Calculated properties

the transition state of the gas-phase reaction HfCp2Cl2 + Si(OSiH3)3 → HfCp2Cl + SiCl(OSiH3)3 (doublet path; second reactant: a molecular model of an E′ centre, which is a threefold Si with an unpaired electron; surface modeled: silica) was studied in ωB97X-D3(BJ), where its integrated spin density on the atoms of reactant 1 equals 0.47. the reactant-side complex (gas-phase ligand exchange, Ru(CH3)2Cl2 + Al(CH3)3 → Ru(CH3)3Cl + Al(CH3)2Cl) (on the triplet surface) was studied in ωB97X-D3(BJ), where its integrated spin density on the atoms of reactant 1 equals 1.90. Within ωB97X-D3(BJ), the reactant complex of the gas-phase ligand exchange WHBr4 + AlH3 → WH2Br3 + AlH2Br (doublet) is found to have an integrated spin density on the atoms of reactant 1 of 1.00.